Calculated properties

r2SCAN predicts that tetragonal BNi4Pd2Sc2 (P4/mmm) has an average QTAIM atomic volume of Sc of 9.9 Å³, an average QTAIM atomic volume of Ni of 13.3 Å³, an average QTAIM atomic volume of Pd of 17.6 Å³ and an average QTAIM atomic volume of B of 7.5 Å³.

r2SCAN predicts that tetragonal Ge3La2Pt4Zn (P-4m2) has an average QTAIM atomic volume of La of 21.0 Å³, an average QTAIM atomic volume of Pt of 23.0 Å³, an average QTAIM atomic volume of Zn of 13.0 Å³ and an average QTAIM atomic volume of Ge of 15.6 Å³.

r²SCAN+rVV10 predicts that monoclinic PuS4Tl2Y (P2/m) has an average QTAIM atomic volume of Tl of 29.8 Å³, an average QTAIM atomic volume of Y of 14.6 Å³, an average QTAIM atomic volume of Pu of 20.4 Å³ and an average QTAIM atomic volume of S of 29.0 Å³.

r2SCAN predicts that KPtUS3 (Cmcm) has an average QTAIM atomic volume of K of 20.9 Å³, an average QTAIM atomic volume of Pt of 21.2 Å³, an average QTAIM atomic volume of U of 18.5 Å³ and an average QTAIM atomic volume of S of 27.1 Å³.

r2SCAN gives orthorhombic CaCuZn (Pnma) an average QTAIM atomic volume of Ca of 14.3 Å³, an average QTAIM atomic volume of Cu of 22.1 Å³ and an average QTAIM atomic volume of Zn of 21.6 Å³.

r²SCAN+U predicts that orthorhombic FeLa3LiO8Sr (Amm2) has an average QTAIM atomic volume of Li of 2.7 Å³, an average QTAIM atomic volume of Sr of 15.6 Å³, an average QTAIM atomic volume of La of 17.8 Å³, an average QTAIM atomic volume of Fe of 6.7 Å³ and an average QTAIM atomic volume of O of 13.1 Å³.

r2SCAN predicts that tetragonal Sn2Ta (I4/mcm) has an average QTAIM atomic volume of Ta of 17.4 Å³ and an average QTAIM atomic volume of Sn of 24.7 Å³.

r²SCAN+U predicts that orthorhombic CaLaO4Ti (Aem2) has an average QTAIM atomic volume of Ca of 12.3 Å³, an average QTAIM atomic volume of La of 18.6 Å³, an average QTAIM atomic volume of Ti of 7.6 Å³ and an average QTAIM atomic volume of O of 14.0 Å³.

r²SCAN+U+rVV10 predicts that monoclinic Br6FeZr (C2/c) has an average QTAIM atomic volume of Fe of 11.8 Å³, an average QTAIM atomic volume of Zr of 12.6 Å³ and an average QTAIM atomic volume of Br of 35.0 Å³.

r2SCAN predicts that Ti3RhC (Imma) has an average QTAIM atomic volume of Ti of 10.1 Å³, an average QTAIM atomic volume of Rh of 26.5 Å³ and an average QTAIM atomic volume of C of 13.5 Å³.

r²SCAN+rVV10 predicts that monoclinic Ag2Se3U (P21/m) has an average QTAIM atomic volume of Ag of 20.1 Å³, an average QTAIM atomic volume of U of 20.8 Å³ and an average QTAIM atomic volume of Se of 27.9 Å³.

r2SCAN gives hexagonal ErPdZn (P-62m) an average QTAIM atomic volume of Er of 15.9 Å³, an average QTAIM atomic volume of Pd of 23.6 Å³ and an average QTAIM atomic volume of Zn of 17.2 Å³.